Computed values

Formula & Space group & measured & Theory & Result \\
\hline
Sr$_2$BeO$_3$ & No. 64 & - & DFT-HSE06 & calculated minimum vertical gap between the valence and conduction bands 5.63 eV; bandgap calculated with spin–orbit coupling (SOC) 5.50 eV \\
Hg$_2$Ge$_2$AsP$_3$ & No. 5 & - & DFT-HSE06 & calculated minimum vertical gap between the valence and conduction bands 0.50 eV; volumetric mass density 6.43 g/cm³; decomposition energy ΔE$_d$ (compound minus competing phases) 10 meV per atom \\
Mg3BiSb & P3m1 & - & DFT-HSE06 & calculated minimum vertical gap between the valence and conduction bands 0.99 eV; bandgap calculated with spin–orbit coupling (SOC) 0.00 eV \\
monazite-type BiAsO$_4$ & - & - & DFT-HSE06 & calculated minimum vertical gap between the valence and conduction bands 4.95 eV \\
orthorhombic Al$_2$Mo$_3$O$_{12}$ & - & - & DFT-HSE06 & calculated minimum vertical gap between the valence and conduction bands 5.48 eV; volumetric mass density 3.39 g/cm³; decomposition energy ΔE$_d$ (compound minus competing phases) -56 meV per atom \\
orthorhombic Ba2SiO4 & Pnma & - & DFT-HSE06 & calculated minimum vertical gap between the valence and conduction bands 6.48 eV \\
Li3OCl & Pm-3m & - & DFT-HSE06 & calculated minimum vertical gap between the valence and conduction bands 6.43 eV; volumetric mass density 2.11 g/cm³; decomposition energy ΔE$_d$ (compound minus competing phases) 29 meV per atom \\
K4ZnW3O12 & P-1 & - & DFT-HSE06 & calculated minimum vertical gap between the valence and conduction bands 6.09 eV; bandgap calculated with spin–orbit coupling (SOC) 6.08 eV; volumetric mass density 4.36 g/cm³; decomposition energy ΔE$_d$ (compound minus competing phases) -14 meV per atom \\
Ga$_3$O$_3$N & No. 166 & - & DFT-HSE06 & calculated minimum vertical gap between the valence and conduction bands 3.47 eV \\
Sr$_3$Al$_2$O$_6$ & No. 139 & Sr3Al2O6 (Pa-3): band gap = 6.3 eV & PBE0 & calculated minimum vertical gap between the valence and conduction bands 4.63 eV; bandgap calculated with spin–orbit coupling (SOC) 4.41 eV; volumetric mass density 4.85 g/cm³; decomposition energy ΔE$_d$ (compound minus competing phases) 54 meV per atom \\
Ag$_2$MgGeS$_4$ & No. 111 & - & DFT-HSE06 & calculated minimum vertical gap between the valence and conduction bands 1.81 eV \\
K2BeO2 & P21/c & - & DFT-HSE06 & calculated minimum vertical gap between the valence and conduction bands 4.80 eV \\
Sn2MoO6 & Cmmm & - & DFT-HSE06 & calculated minimum vertical gap between the valence and conduction bands 1.90 eV; volumetric mass density 6.71 g/cm³ \\
LiBaSb & No. 194 & - & DFT-HSE06 & calculated minimum vertical gap between the valence and conduction bands 1.46 eV; volumetric mass density 4.63 g/cm³; decomposition energy ΔE$_d$ (compound minus competing phases) -65 meV per atom \\
Sb4Se3 & Pnma & - & DFT-HSE06 & calculated minimum vertical gap between the valence and conduction bands 1.86 eV \\
K4HgP2 & R-3m & - & HSE06+D3 & calculated minimum vertical gap between the valence and conduction bands 1.88 eV; bandgap calculated with spin–orbit coupling (SOC) 1.79 eV; volumetric mass density 2.97 g/cm³; decomposition energy ΔE$_d$ (compound minus competing phases) -38 meV per atom \\